Simulation summary

GGA-PBEsol predicts that the intermetallic NiAu2Sn4(001) surface (space group C2/m) (17.3 Å film) has a surface energy of 1.0 J/m².

WC predicts that the (010) surface of Ag2HgGeS3Te (space group Cm) (8.0 Å film) (remark: doubtful: it includes the strain energy of another functional's geometry) has a surface energy of 0.3 J/m².